Calculated properties

Experiment gives InN (wurtzite, P63mc) a formation enthalpy of -21 kJ/mol (298 K). According to RPA@PBEsol, rock-salt InN (Fm-3m) (remark: doubtful: it includes the strain energy of another functional's geometry) has a formation energy of 0.16 eV per atom.